Relaxed structures from a DFT study of these cases:
- a 2-atom Sn cluster on Mo(110), with half a layer of O in threefold hollows (2×1)
- a single Sn adatom on Mo(110), with half a layer of O in threefold hollows (2×1)
- a 3-atom Sn cluster on Mo(110), with half a layer of O in threefold hollows (2×1)
- a 4-atom Sn cluster on Mo(110), with half a layer of O in threefold hollows (2×1)
- a 5-atom Sn cluster on Mo(110), with half a layer of O in threefold hollows (2×1)
- a 6-atom Sn cluster on Mo(110), with half a layer of O in threefold hollows (2×1)

They can include metastable forms and reference structures, such as a clean host or a free molecule. Learned potentials proposed many of the starting structures, and made any amorphous part.

A slab (Mo64O8Sn), relaxed in r2SCAN+rVV10 with the first 32 atoms held:
73
Lattice="10.8912 0 0 -3.6304 10.2683 0 0 0 26.3" pbc="T T F"
Mo 0.908 1.284 2
Mo 3.63 1.284 2
Mo 6.353 1.284 2
Mo 9.076 1.284 2
Mo 0 3.851 2
Mo 2.723 3.851 2
Mo 5.446 3.851 2
Mo 8.168 3.851 2
Mo -0.908 6.418 2
Mo 1.815 6.418 2
Mo 4.538 6.418 2
Mo 7.261 6.418 2
Mo -1.815 8.985 2
Mo 0.908 8.985 2
Mo 3.63 8.985 2
Mo 6.353 8.985 2
Mo 0 0 4.223
Mo 2.723 0 4.223
Mo 5.446 0 4.223
Mo 8.168 0 4.223
Mo -0.908 2.567 4.223
Mo 1.815 2.567 4.223
Mo 4.538 2.567 4.223
Mo 7.261 2.567 4.223
Mo -1.815 5.134 4.223
Mo 0.908 5.134 4.223
Mo 3.63 5.134 4.223
Mo 6.353 5.134 4.223
Mo -2.723 7.701 4.223
Mo 0 7.701 4.223
Mo 2.723 7.701 4.223
Mo 5.446 7.701 4.223
Mo 3.611 1.299 6.431
Mo 9.059 1.301 6.429
Mo 2.705 3.867 6.428
Mo 8.15 3.868 6.43
Mo 1.799 6.436 6.429
Mo 7.242 6.434 6.428
Mo 0.9 9.001 6.438
Mo 6.337 9.003 6.442
Mo 0.894 1.281 6.477
Mo 6.347 1.293 6.498
Mo -0.003 3.86 6.477
Mo 5.46 3.869 6.466
Mo -0.912 6.421 6.478
Mo 4.535 6.426 6.484
Mo -1.828 8.983 6.463
Mo 3.622 8.998 6.493
Mo 10.797 0.133 8.636
Mo 9.893 2.643 8.627
Mo 4.427 2.651 8.639
Mo 3.521 5.218 8.628
Mo 8.965 5.213 8.633
Mo 2.613 7.784 8.632
Mo 8.061 7.776 8.614
Mo 5.318 0.101 8.71
Mo 7.268 2.536 8.695
Mo 1.834 2.552 8.697
Mo 0.926 5.094 8.693
Mo 6.365 5.088 8.69
Mo 0.026 7.661 8.697
Mo 5.465 7.667 8.703
Mo -0.915 10.19 8.652
Mo 4.56 10.243 8.697
O 6.796 0.905 9.845
O 0.406 3.479 9.824
O 5.881 3.478 9.843
O -0.51 6.035 9.805
O 4.933 6.045 9.807
O -1.43 8.557 9.808
O 4.034 8.613 9.813
O 1.424 0.887 9.936
Sn 3.376 1.402 11.045

A slab (Mo64O8Sn), relaxed in RPBE with the first 32 atoms held:
73
Lattice="10.8912 0 0 -3.6304 10.2683 0 0 0 26.3" pbc="T T F"
Mo 0.908 1.284 2
Mo 3.63 1.284 2
Mo 6.353 1.284 2
Mo 9.076 1.284 2
Mo 0 3.851 2
Mo 2.723 3.851 2
Mo 5.446 3.851 2
Mo 8.168 3.851 2
Mo -0.908 6.418 2
Mo 1.815 6.418 2
Mo 4.538 6.418 2
Mo 7.261 6.418 2
Mo -1.815 8.985 2
Mo 0.908 8.985 2
Mo 3.63 8.985 2
Mo 6.353 8.985 2
Mo 0 0 4.223
Mo 2.723 0 4.223
Mo 5.446 0 4.223
Mo 8.168 0 4.223
Mo -0.908 2.567 4.223
Mo 1.815 2.567 4.223
Mo 4.538 2.567 4.223
Mo 7.261 2.567 4.223
Mo -1.815 5.134 4.223
Mo 0.908 5.134 4.223
Mo 3.63 5.134 4.223
Mo 6.353 5.134 4.223
Mo -2.723 7.701 4.223
Mo 0 7.701 4.223
Mo 2.723 7.701 4.223
Mo 5.446 7.701 4.223
Mo 0.897 1.28 6.52
Mo 3.609 1.299 6.476
Mo 6.348 1.293 6.544
Mo 9.057 1.301 6.468
Mo -0.001 3.857 6.522
Mo 2.704 3.866 6.471
Mo 5.46 3.866 6.509
Mo 8.148 3.869 6.47
Mo -0.912 6.421 6.522
Mo 1.796 6.437 6.469
Mo 4.535 6.424 6.528
Mo 7.239 6.436 6.465
Mo -1.826 8.984 6.507
Mo 0.896 9.004 6.482
Mo 3.622 8.997 6.538
Mo 6.335 9.003 6.481
Mo 10.789 0.133 8.709
Mo 9.889 2.65 8.7
Mo 4.426 2.655 8.72
Mo 3.516 5.225 8.702
Mo 8.962 5.22 8.705
Mo 2.609 7.79 8.709
Mo 8.058 7.785 8.688
Mo -0.922 10.204 8.742
Mo 5.317 0.105 8.792
Mo 7.26 2.543 8.773
Mo 1.828 2.553 8.786
Mo 0.914 5.1 8.77
Mo 6.353 5.093 8.765
Mo 0.013 7.668 8.775
Mo 5.453 7.672 8.779
Mo 4.551 10.248 8.774
O 0.404 3.481 9.939
O -0.509 6.037 9.921
O 4.935 6.046 9.922
O -1.434 8.559 9.925
O 4.036 8.615 9.929
O 6.803 0.911 9.964
O 5.89 3.484 9.962
O 1.408 0.889 10.053
Sn 3.406 1.422 11.197

A slab (Mo64O8Sn), relaxed in PBEsol with the first 32 atoms held:
73
Lattice="10.8912 0 0 -3.6304 10.2683 0 0 0 26.3" pbc="T T F"
Mo 0.908 1.284 2
Mo 3.63 1.284 2
Mo 6.353 1.284 2
Mo 9.076 1.284 2
Mo 0 3.851 2
Mo 2.723 3.851 2
Mo 5.446 3.851 2
Mo 8.168 3.851 2
Mo -0.908 6.418 2
Mo 1.815 6.418 2
Mo 4.538 6.418 2
Mo 7.261 6.418 2
Mo -1.815 8.985 2
Mo 0.908 8.985 2
Mo 3.63 8.985 2
Mo 6.353 8.985 2
Mo 0 0 4.223
Mo 2.723 0 4.223
Mo 5.446 0 4.223
Mo 8.168 0 4.223
Mo -0.908 2.567 4.223
Mo 1.815 2.567 4.223
Mo 4.538 2.567 4.223
Mo 7.261 2.567 4.223
Mo -1.815 5.134 4.223
Mo 0.908 5.134 4.223
Mo 3.63 5.134 4.223
Mo 6.353 5.134 4.223
Mo -2.723 7.701 4.223
Mo 0 7.701 4.223
Mo 2.723 7.701 4.223
Mo 5.446 7.701 4.223
Mo 3.609 1.299 6.41
Mo 9.059 1.301 6.41
Mo 2.704 3.868 6.41
Mo 5.458 3.87 6.441
Mo 8.149 3.868 6.411
Mo 1.798 6.437 6.409
Mo 7.24 6.434 6.408
Mo -1.83 8.983 6.436
Mo 0.897 9.003 6.42
Mo 6.336 9.004 6.421
Mo 0.895 1.283 6.454
Mo 6.347 1.294 6.474
Mo -0.004 3.86 6.455
Mo -0.916 6.422 6.455
Mo 4.532 6.428 6.46
Mo 3.62 8.999 6.47
Mo 10.801 0.137 8.598
Mo 7.261 2.542 8.649
Mo 4.436 2.663 8.594
Mo 9.896 2.652 8.585
Mo 0.916 5.099 8.646
Mo 6.353 5.096 8.642
Mo 3.525 5.231 8.587
Mo 8.971 5.221 8.59
Mo 0.015 7.666 8.649
Mo 2.618 7.795 8.593
Mo 8.064 7.786 8.569
Mo -0.927 10.194 8.608
Mo 5.324 0.113 8.668
Mo 1.824 2.551 8.659
Mo 5.453 7.673 8.654
Mo 4.551 10.249 8.652
O 6.803 0.909 9.8
O 0.414 3.48 9.78
O 5.892 3.481 9.797
O -0.5 6.036 9.762
O 4.945 6.047 9.764
O -1.419 8.558 9.765
O 4.045 8.616 9.771
O 1.411 0.888 9.885
Sn 3.426 1.398 10.974

A slab (Mo64O8Sn2), relaxed in r2SCAN+rVV10 with the first 32 atoms held:
74
Lattice="10.8912 0 0 -3.6304 10.2683 0 0 0 26.3" pbc="T T F"
Mo 0.908 1.284 2
Mo 3.63 1.284 2
Mo 6.353 1.284 2
Mo 9.076 1.284 2
Mo 0 3.851 2
Mo 2.723 3.851 2
Mo 5.446 3.851 2
Mo 8.168 3.851 2
Mo -0.908 6.418 2
Mo 1.815 6.418 2
Mo 4.538 6.418 2
Mo 7.261 6.418 2
Mo -1.815 8.985 2
Mo 0.908 8.985 2
Mo 3.63 8.985 2
Mo 6.353 8.985 2
Mo 0 0 4.223
Mo 2.723 0 4.223
Mo 5.446 0 4.223
Mo 8.168 0 4.223
Mo -0.908 2.567 4.223
Mo 1.815 2.567 4.223
Mo 4.538 2.567 4.223
Mo 7.261 2.567 4.223
Mo -1.815 5.134 4.223
Mo 0.908 5.134 4.223
Mo 3.63 5.134 4.223
Mo 6.353 5.134 4.223
Mo -2.723 7.701 4.223
Mo 0 7.701 4.223
Mo 2.723 7.701 4.223
Mo 5.446 7.701 4.223
Mo 3.613 1.304 6.427
Mo 9.059 1.299 6.429
Mo 2.708 3.87 6.421
Mo 8.152 3.867 6.427
Mo 1.81 6.437 6.433
Mo 7.245 6.443 6.434
Mo 0.897 9.002 6.426
Mo 6.34 9.006 6.439
Mo 0.902 1.285 6.475
Mo 6.361 1.305 6.487
Mo -0.001 3.855 6.471
Mo 5.465 3.874 6.46
Mo -0.918 6.409 6.453
Mo 4.53 6.434 6.492
Mo -1.824 8.981 6.468
Mo 3.62 8.998 6.508
Mo 10.795 0.118 8.633
Mo 9.895 2.628 8.637
Mo 4.425 2.667 8.633
Mo 3.521 5.212 8.631
Mo 8.965 5.217 8.607
Mo -0.018 7.625 8.622
Mo 8.063 7.79 8.624
Mo 5.332 0.095 8.678
Mo 1.831 2.548 8.676
Mo 7.265 2.525 8.691
Mo 0.927 5.089 8.688
Mo 6.36 5.082 8.687
Mo 5.472 7.665 8.705
Mo 2.6 7.81 8.705
Mo -0.919 10.209 8.665
Mo 4.562 10.237 8.699
O 0.407 3.465 9.818
O 5.885 3.474 9.841
O -0.511 5.985 9.803
O 4.934 6.037 9.811
O 4.081 8.598 9.845
O 1.409 0.899 9.944
O 6.817 0.899 9.855
O -1.346 8.556 9.915
Sn 3.277 1.562 11.12
Sn 0.636 8.903 11.088

A slab (Mo64O8Sn2), relaxed in RPBE with the first 32 atoms held:
74
Lattice="10.8912 0 0 -3.6304 10.2683 0 0 0 26.3" pbc="T T F"
Mo 0.908 1.284 2
Mo 3.63 1.284 2
Mo 6.353 1.284 2
Mo 9.076 1.284 2
Mo 0 3.851 2
Mo 2.723 3.851 2
Mo 5.446 3.851 2
Mo 8.168 3.851 2
Mo -0.908 6.418 2
Mo 1.815 6.418 2
Mo 4.538 6.418 2
Mo 7.261 6.418 2
Mo -1.815 8.985 2
Mo 0.908 8.985 2
Mo 3.63 8.985 2
Mo 6.353 8.985 2
Mo 0 0 4.223
Mo 2.723 0 4.223
Mo 5.446 0 4.223
Mo 8.168 0 4.223
Mo -0.908 2.567 4.223
Mo 1.815 2.567 4.223
Mo 4.538 2.567 4.223
Mo 7.261 2.567 4.223
Mo -1.815 5.134 4.223
Mo 0.908 5.134 4.223
Mo 3.63 5.134 4.223
Mo 6.353 5.134 4.223
Mo -2.723 7.701 4.223
Mo 0 7.701 4.223
Mo 2.723 7.701 4.223
Mo 5.446 7.701 4.223
Mo 0.902 1.285 6.519
Mo 3.61 1.301 6.476
Mo 6.357 1.3 6.532
Mo 9.055 1.3 6.467
Mo -0.003 3.855 6.516
Mo 2.705 3.87 6.467
Mo 5.462 3.869 6.503
Mo 8.148 3.869 6.467
Mo -0.917 6.414 6.5
Mo 1.805 6.438 6.479
Mo 4.528 6.431 6.539
Mo 7.243 6.444 6.471
Mo -1.821 8.985 6.516
Mo 0.894 9.004 6.477
Mo 6.336 9.006 6.478
Mo 3.619 8.996 6.556
Mo 10.788 0.122 8.706
Mo 9.889 2.638 8.706
Mo 4.424 2.672 8.712
Mo 3.515 5.219 8.71
Mo 8.961 5.227 8.681
Mo -0.025 7.637 8.717
Mo 8.054 7.796 8.694
Mo 5.332 0.1 8.768
Mo 1.823 2.547 8.766
Mo 7.256 2.527 8.769
Mo 0.914 5.095 8.769
Mo 6.35 5.082 8.763
Mo 5.463 7.667 8.783
Mo 2.599 7.813 8.787
Mo -0.921 10.217 8.768
Mo 4.555 10.24 8.779
O 0.403 3.468 9.934
O -0.516 5.986 9.924
O 4.94 6.036 9.929
O 6.83 0.907 9.977
O 5.895 3.479 9.962
O -1.369 8.556 10.03
O 4.088 8.602 9.966
O 1.385 0.899 10.059
Sn 3.289 1.621 11.28
Sn 0.664 8.89 11.253

A slab (Mo64O8Sn2), relaxed in PBEsol with the first 32 atoms held:
74
Lattice="10.8912 0 0 -3.6304 10.2683 0 0 0 26.3" pbc="T T F"
Mo 0.908 1.284 2
Mo 3.63 1.284 2
Mo 6.353 1.284 2
Mo 9.076 1.284 2
Mo 0 3.851 2
Mo 2.723 3.851 2
Mo 5.446 3.851 2
Mo 8.168 3.851 2
Mo -0.908 6.418 2
Mo 1.815 6.418 2
Mo 4.538 6.418 2
Mo 7.261 6.418 2
Mo -1.815 8.985 2
Mo 0.908 8.985 2
Mo 3.63 8.985 2
Mo 6.353 8.985 2
Mo 0 0 4.223
Mo 2.723 0 4.223
Mo 5.446 0 4.223
Mo 8.168 0 4.223
Mo -0.908 2.567 4.223
Mo 1.815 2.567 4.223
Mo 4.538 2.567 4.223
Mo 7.261 2.567 4.223
Mo -1.815 5.134 4.223
Mo 0.908 5.134 4.223
Mo 3.63 5.134 4.223
Mo 6.353 5.134 4.223
Mo -2.723 7.701 4.223
Mo 0 7.701 4.223
Mo 2.723 7.701 4.223
Mo 5.446 7.701 4.223
Mo 3.611 1.302 6.412
Mo 9.057 1.3 6.407
Mo 2.708 3.871 6.408
Mo 5.46 3.874 6.436
Mo 8.151 3.868 6.407
Mo -0.923 6.412 6.433
Mo 1.805 6.437 6.42
Mo 7.241 6.44 6.406
Mo -1.824 8.982 6.444
Mo 0.895 9.001 6.415
Mo 6.339 9.005 6.417
Mo 0.9 1.288 6.455
Mo 6.356 1.308 6.461
Mo -0.004 3.856 6.453
Mo 4.523 6.435 6.47
Mo 3.615 9 6.487
Mo 5.348 0.125 8.647
Mo 10.8 0.128 8.59
Mo 1.825 2.545 8.642
Mo 7.261 2.54 8.642
Mo 9.902 2.639 8.592
Mo 4.438 2.678 8.6
Mo 0.921 5.094 8.648
Mo 6.349 5.094 8.636
Mo 3.526 5.229 8.597
Mo 8.97 5.227 8.565
Mo -0.036 7.628 8.599
Mo 8.066 7.789 8.579
Mo -0.94 10.194 8.621
Mo 5.461 7.673 8.655
Mo 2.61 7.834 8.677
Mo 4.556 10.246 8.653
O 6.853 0.92 9.814
O 0.416 3.464 9.775
O 5.907 3.487 9.799
O -0.505 5.98 9.767
O 4.949 6.045 9.77
O -1.413 8.55 9.831
O 4.105 8.608 9.808
O 1.394 0.897 9.878
Sn 3.436 1.483 11.024
Sn 0.894 8.885 10.975

A slab (Mo64O8Sn3), relaxed in r2SCAN+rVV10 with the first 32 atoms held:
75
Lattice="10.8912 0 0 -3.6304 10.2683 0 0 0 26.3" pbc="T T F"
Mo 0.908 1.284 2
Mo 3.63 1.284 2
Mo 6.353 1.284 2
Mo 9.076 1.284 2
Mo 0 3.851 2
Mo 2.723 3.851 2
Mo 5.446 3.851 2
Mo 8.168 3.851 2
Mo -0.908 6.418 2
Mo 1.815 6.418 2
Mo 4.538 6.418 2
Mo 7.261 6.418 2
Mo -1.815 8.985 2
Mo 0.908 8.985 2
Mo 3.63 8.985 2
Mo 6.353 8.985 2
Mo 0 0 4.223
Mo 2.723 0 4.223
Mo 5.446 0 4.223
Mo 8.168 0 4.223
Mo -0.908 2.567 4.223
Mo 1.815 2.567 4.223
Mo 4.538 2.567 4.223
Mo 7.261 2.567 4.223
Mo -1.815 5.134 4.223
Mo 0.908 5.134 4.223
Mo 3.63 5.134 4.223
Mo 6.353 5.134 4.223
Mo -2.723 7.701 4.223
Mo 0 7.701 4.223
Mo 2.723 7.701 4.223
Mo 5.446 7.701 4.223
Mo 3.615 1.305 6.419
Mo 9.063 1.293 6.444
Mo 2.705 3.873 6.426
Mo 8.157 3.862 6.445
Mo 1.794 6.437 6.428
Mo 7.257 6.427 6.44
Mo 0.898 9.009 6.413
Mo 6.337 9.003 6.427
Mo 0.915 1.311 6.471
Mo 6.345 1.287 6.461
Mo 5.446 3.849 6.48
Mo -0.016 3.876 6.509
Mo -0.904 6.446 6.485
Mo 4.527 6.416 6.452
Mo -1.812 9.01 6.482
Mo 3.622 8.981 6.474
Mo 5.356 0.069 8.602
Mo 4.427 2.638 8.624
Mo 3.501 5.214 8.603
Mo 5.42 7.598 8.638
Mo 2.635 7.808 8.64
Mo 10.795 0.092 8.651
Mo 1.825 2.52 8.684
Mo 7.242 2.486 8.689
Mo 9.885 2.665 8.707
Mo 0.924 5.097 8.722
Mo 6.357 5.075 8.713
Mo 8.953 5.234 8.691
Mo 0.026 7.672 8.658
Mo 8.02 7.799 8.706
Mo -0.911 10.218 8.678
Mo 4.572 10.245 8.703
O 6.742 0.834 9.828
O 1.371 0.906 9.849
O 5.787 3.422 9.849
O 4.925 5.973 9.817
O 0.477 3.466 9.865
O -1.27 8.603 9.886
O 4.114 8.568 9.896
O -0.361 6.104 9.962
Sn 8.412 3.636 11.029
Sn 6.257 9.032 11.025
Sn -2.155 6.621 11.295

A slab (Mo64O8Sn3), relaxed in r2SCAN+rVV10 with the first 32 atoms held:
75
Lattice="10.8912 0 0 -3.6304 10.2683 0 0 0 26.3" pbc="T T F"
Mo 0.908 1.284 2
Mo 3.63 1.284 2
Mo 6.353 1.284 2
Mo 9.076 1.284 2
Mo 0 3.851 2
Mo 2.723 3.851 2
Mo 5.446 3.851 2
Mo 8.168 3.851 2
Mo -0.908 6.418 2
Mo 1.815 6.418 2
Mo 4.538 6.418 2
Mo 7.261 6.418 2
Mo -1.815 8.985 2
Mo 0.908 8.985 2
Mo 3.63 8.985 2
Mo 6.353 8.985 2
Mo 0 0 4.223
Mo 2.723 0 4.223
Mo 5.446 0 4.223
Mo 8.168 0 4.223
Mo -0.908 2.567 4.223
Mo 1.815 2.567 4.223
Mo 4.538 2.567 4.223
Mo 7.261 2.567 4.223
Mo -1.815 5.134 4.223
Mo 0.908 5.134 4.223
Mo 3.63 5.134 4.223
Mo 6.353 5.134 4.223
Mo -2.723 7.701 4.223
Mo 0 7.701 4.223
Mo 2.723 7.701 4.223
Mo 5.446 7.701 4.223
Mo 3.613 1.3 6.438
Mo 9.063 1.303 6.418
Mo 2.711 3.868 6.444
Mo 8.153 3.866 6.415
Mo 7.244 6.433 6.412
Mo 0.901 9 6.449
Mo 6.337 9.005 6.428
Mo 0.897 1.279 6.473
Mo 6.354 1.306 6.481
Mo -0.012 3.855 6.458
Mo 5.446 3.873 6.473
Mo -0.913 6.419 6.472
Mo 1.8 6.439 6.452
Mo 4.522 6.434 6.503
Mo -1.819 8.983 6.464
Mo 3.632 9.014 6.49
Mo 10.804 0.116 8.629
Mo 9.895 2.635 8.605
Mo 8.961 5.208 8.607
Mo 8.058 7.772 8.598
Mo 5.337 0.12 8.706
Mo 7.269 2.535 8.669
Mo 1.831 2.554 8.678
Mo 4.431 2.66 8.668
Mo 0.874 5.057 8.674
Mo 6.369 5.084 8.676
Mo 3.526 5.253 8.715
Mo -0.017 7.626 8.728
Mo 5.471 7.66 8.691
Mo 2.628 7.822 8.702
Mo -0.922 10.18 8.666
Mo 4.564 10.235 8.682
O 6.865 0.94 9.848
O 0.394 3.412 9.829
O 5.889 3.478 9.841
O 5.024 6.03 9.85
O -1.492 8.551 9.845
O 1.4 0.888 9.927
O -0.586 5.971 9.859
O 4.177 8.628 9.868
Sn 2.006 6.197 11.04
Sn 3.272 1.475 11.118
Sn 1.209 9.005 11.121

A slab (Mo64O8Sn3), relaxed in r2SCAN+rVV10 with the first 32 atoms held:
75
Lattice="10.8912 0 0 -3.6304 10.2683 0 0 0 26.3" pbc="T T F"
Mo 0.908 1.284 2
Mo 3.63 1.284 2
Mo 6.353 1.284 2
Mo 9.076 1.284 2
Mo 0 3.851 2
Mo 2.723 3.851 2
Mo 5.446 3.851 2
Mo 8.168 3.851 2
Mo -0.908 6.418 2
Mo 1.815 6.418 2
Mo 4.538 6.418 2
Mo 7.261 6.418 2
Mo -1.815 8.985 2
Mo 0.908 8.985 2
Mo 3.63 8.985 2
Mo 6.353 8.985 2
Mo 0 0 4.223
Mo 2.723 0 4.223
Mo 5.446 0 4.223
Mo 8.168 0 4.223
Mo -0.908 2.567 4.223
Mo 1.815 2.567 4.223
Mo 4.538 2.567 4.223
Mo 7.261 2.567 4.223
Mo -1.815 5.134 4.223
Mo 0.908 5.134 4.223
Mo 3.63 5.134 4.223
Mo 6.353 5.134 4.223
Mo -2.723 7.701 4.223
Mo 0 7.701 4.223
Mo 2.723 7.701 4.223
Mo 5.446 7.701 4.223
Mo 3.613 1.292 6.442
Mo 9.059 1.3 6.417
Mo 2.709 3.861 6.442
Mo 8.155 3.871 6.413
Mo 7.242 6.434 6.404
Mo 6.331 8.992 6.408
Mo 0.908 1.284 6.476
Mo 6.353 1.313 6.478
Mo 0.003 3.851 6.48
Mo 5.46 3.874 6.456
Mo -0.916 6.416 6.464
Mo 1.799 6.432 6.45
Mo 4.516 6.432 6.489
Mo -1.818 8.984 6.463
Mo 0.896 8.999 6.455
Mo 3.612 8.999 6.506
Mo 10.778 0.078 8.601
Mo 9.888 2.65 8.616
Mo 3.524 5.215 8.64
Mo 8.973 5.215 8.598
Mo 8.049 7.776 8.589
Mo 5.352 0.114 8.687
Mo 1.835 2.528 8.726
Mo 7.277 2.53 8.67
Mo 4.429 2.643 8.671
Mo 0.929 5.095 8.71
Mo 6.367 5.089 8.664
Mo -0.024 7.64 8.701
Mo 5.466 7.661 8.68
Mo 2.627 7.781 8.737
Mo -0.918 10.21 8.725
Mo 4.565 10.227 8.681
O 1.227 0.88 9.829
O 0.396 3.464 9.822
O 5.938 3.512 9.833
O -0.533 5.977 9.823
O 4.947 6.033 9.805
O -1.508 8.543 9.833
O 6.911 0.936 9.856
O 4.133 8.601 9.857
Sn 3.944 1.391 11.086
Sn 1.196 8.787 11.059
Sn 0.592 10.145 13.43

A slab (Mo64O8Sn3), relaxed in RPBE with the first 32 atoms held:
75
Lattice="10.8912 0 0 -3.6304 10.2683 0 0 0 26.3" pbc="T T F"
Mo 0.908 1.284 2
Mo 3.63 1.284 2
Mo 6.353 1.284 2
Mo 9.076 1.284 2
Mo 0 3.851 2
Mo 2.723 3.851 2
Mo 5.446 3.851 2
Mo 8.168 3.851 2
Mo -0.908 6.418 2
Mo 1.815 6.418 2
Mo 4.538 6.418 2
Mo 7.261 6.418 2
Mo -1.815 8.985 2
Mo 0.908 8.985 2
Mo 3.63 8.985 2
Mo 6.353 8.985 2
Mo 0 0 4.223
Mo 2.723 0 4.223
Mo 5.446 0 4.223
Mo 8.168 0 4.223
Mo -0.908 2.567 4.223
Mo 1.815 2.567 4.223
Mo 4.538 2.567 4.223
Mo 7.261 2.567 4.223
Mo -1.815 5.134 4.223
Mo 0.908 5.134 4.223
Mo 3.63 5.134 4.223
Mo 6.353 5.134 4.223
Mo -2.723 7.701 4.223
Mo 0 7.701 4.223
Mo 2.723 7.701 4.223
Mo 5.446 7.701 4.223
Mo 0.893 9.01 6.448
Mo 0.912 1.308 6.512
Mo 3.611 1.306 6.455
Mo 6.348 1.286 6.502
Mo 9.061 1.294 6.487
Mo 5.448 3.849 6.522
Mo 2.701 3.874 6.46
Mo 8.156 3.865 6.492
Mo -0.907 6.441 6.533
Mo 1.79 6.437 6.464
Mo 4.53 6.416 6.496
Mo 7.255 6.429 6.491
Mo -1.815 9.006 6.526
Mo 3.624 8.982 6.514
Mo 6.337 9.002 6.473
Mo -0.018 3.872 6.553
Mo 5.351 0.081 8.669
Mo 10.792 0.091 8.727
Mo 4.421 2.647 8.689
Mo 3.498 5.223 8.672
Mo 5.416 7.612 8.728
Mo 0.019 7.673 8.735
Mo 2.625 7.81 8.702
Mo 1.817 2.523 8.757
Mo 7.234 2.494 8.769
Mo 9.88 2.665 8.786
Mo 0.917 5.098 8.797
Mo 6.347 5.08 8.8
Mo 8.95 5.229 8.793
Mo 8.025 7.794 8.8
Mo -0.916 10.224 8.75
Mo 4.561 10.243 8.789
O 6.734 0.835 9.943
O 4.914 5.976 9.933
O 1.381 0.91 9.962
O 5.783 3.417 9.965
O 0.484 3.469 9.979
O -1.249 8.623 10.003
O 4.087 8.562 10.007
O -0.329 6.116 10.079
Sn 8.41 3.582 11.204
Sn 6.271 9.068 11.184
Sn -2.204 6.62 11.455

A slab (Mo64O8Sn3), relaxed in PBEsol with the first 32 atoms held:
75
Lattice="10.8912 0 0 -3.6304 10.2683 0 0 0 26.3" pbc="T T F"
Mo 0.908 1.284 2
Mo 3.63 1.284 2
Mo 6.353 1.284 2
Mo 9.076 1.284 2
Mo 0 3.851 2
Mo 2.723 3.851 2
Mo 5.446 3.851 2
Mo 8.168 3.851 2
Mo -0.908 6.418 2
Mo 1.815 6.418 2
Mo 4.538 6.418 2
Mo 7.261 6.418 2
Mo -1.815 8.985 2
Mo 0.908 8.985 2
Mo 3.63 8.985 2
Mo 6.353 8.985 2
Mo 0 0 4.223
Mo 2.723 0 4.223
Mo 5.446 0 4.223
Mo 8.168 0 4.223
Mo -0.908 2.567 4.223
Mo 1.815 2.567 4.223
Mo 4.538 2.567 4.223
Mo 7.261 2.567 4.223
Mo -1.815 5.134 4.223
Mo 0.908 5.134 4.223
Mo 3.63 5.134 4.223
Mo 6.353 5.134 4.223
Mo -2.723 7.701 4.223
Mo 0 7.701 4.223
Mo 2.723 7.701 4.223
Mo 5.446 7.701 4.223
Mo 0.909 1.311 6.446
Mo 3.611 1.304 6.394
Mo 6.345 1.285 6.437
Mo 9.06 1.296 6.43
Mo 2.706 3.873 6.401
Mo 8.154 3.862 6.428
Mo 1.789 6.434 6.397
Mo 4.526 6.419 6.433
Mo 7.247 6.427 6.423
Mo 0.896 9.008 6.391
Mo 6.336 9.002 6.415
Mo 5.444 3.85 6.457
Mo -0.018 3.873 6.484
Mo -0.909 6.443 6.456
Mo -1.815 9.011 6.452
Mo 3.624 8.985 6.456
Mo 5.348 0.086 8.554
Mo 10.802 0.11 8.615
Mo 1.821 2.531 8.628
Mo 7.228 2.49 8.649
Mo 4.431 2.648 8.574
Mo 3.51 5.231 8.558
Mo 8.974 5.243 8.638
Mo 5.409 7.61 8.622
Mo 0.017 7.676 8.609
Mo 2.629 7.796 8.587
Mo -0.915 10.227 8.627
Mo 9.895 2.674 8.676
Mo 0.914 5.102 8.666
Mo 6.361 5.08 8.691
Mo 8.048 7.814 8.654
Mo 4.559 10.236 8.675
O 6.743 0.837 9.783
O 1.393 0.92 9.799
O 5.78 3.416 9.807
O 0.492 3.471 9.814
O 4.928 5.975 9.783
O -1.257 8.614 9.831
O 4.029 8.57 9.813
O -0.354 6.102 9.887
Sn 6.458 8.962 10.949
Sn 8.377 3.653 10.963
Sn -2.298 6.606 11.23

A slab (Mo64O8Sn3), relaxed in RPBE with the first 32 atoms held:
75
Lattice="10.8912 0 0 -3.6304 10.2683 0 0 0 26.3" pbc="T T F"
Mo 0.908 1.284 2
Mo 3.63 1.284 2
Mo 6.353 1.284 2
Mo 9.076 1.284 2
Mo 0 3.851 2
Mo 2.723 3.851 2
Mo 5.446 3.851 2
Mo 8.168 3.851 2
Mo -0.908 6.418 2
Mo 1.815 6.418 2
Mo 4.538 6.418 2
Mo 7.261 6.418 2
Mo -1.815 8.985 2
Mo 0.908 8.985 2
Mo 3.63 8.985 2
Mo 6.353 8.985 2
Mo 0 0 4.223
Mo 2.723 0 4.223
Mo 5.446 0 4.223
Mo 8.168 0 4.223
Mo -0.908 2.567 4.223
Mo 1.815 2.567 4.223
Mo 4.538 2.567 4.223
Mo 7.261 2.567 4.223
Mo -1.815 5.134 4.223
Mo 0.908 5.134 4.223
Mo 3.63 5.134 4.223
Mo 6.353 5.134 4.223
Mo -2.723 7.701 4.223
Mo 0 7.701 4.223
Mo 2.723 7.701 4.223
Mo 5.446 7.701 4.223
Mo 8.151 3.872 6.449
Mo 7.239 6.436 6.44
Mo 6.328 8.993 6.446
Mo 0.911 1.283 6.521
Mo 3.614 1.293 6.49
Mo 6.351 1.308 6.524
Mo 9.056 1.303 6.455
Mo 0.004 3.85 6.524
Mo 2.709 3.861 6.485
Mo 5.456 3.868 6.502
Mo -0.913 6.418 6.508
Mo 1.796 6.434 6.493
Mo 4.515 6.431 6.535
Mo -1.816 8.984 6.507
Mo 0.893 8.999 6.503
Mo 3.611 8.998 6.553
Mo 10.774 0.086 8.672
Mo 7.268 2.534 8.745
Mo 9.88 2.66 8.686
Mo 6.357 5.092 8.738
Mo 3.52 5.218 8.714
Mo 8.97 5.223 8.67
Mo 8.046 7.786 8.662
Mo 5.348 0.11 8.781
Mo 1.821 2.532 8.804
Mo 4.425 2.635 8.762
Mo 0.916 5.101 8.787
Mo -0.031 7.651 8.79
Mo 5.459 7.667 8.756
Mo 2.624 7.783 8.821
Mo -0.924 10.219 8.814
Mo 4.557 10.234 8.757
O 1.222 0.88 9.945
O 0.394 3.467 9.935
O -0.541 5.979 9.939
O 4.95 6.035 9.917
O 6.923 0.948 9.978
O 5.95 3.521 9.95
O -1.516 8.544 9.951
O 4.143 8.608 9.974
Sn 1.221 8.759 11.23
Sn 3.973 1.422 11.263
Sn 0.665 10.142 13.662
